At the rev-vdW-DF2 level, solid Hf(C7H14NO)4 (C7H14NO has SMILES CC(C)N=C([O-])C(C)C) (hypothetical molecular crystal built by substitution into the Zr analogue's structure, P-1, 4 f.u. per primitive cell) shows an average Hf-O bond distance of 2.201 Å, an average Hf-N bond distance of 2.276 Å, an intermolecular d_min(O···H) of 2.25 Å, an intermolecular d_min(C···H) of 2.67 Å and a closest intermolecular H···H contact of 2.13 Å.